DFT results

In6AlSb7 [R3] by vdW-DF3-opt1 → frequency of the lowest Γ-point optical mode (negative values denote imaginary frequencies) 42.47 cm-1
Ca2Ir4InSi3 [P-4m2] by PBEsol → frequency of the lowest Γ-point optical mode (negative values denote imaginary frequencies) 56.53 cm-1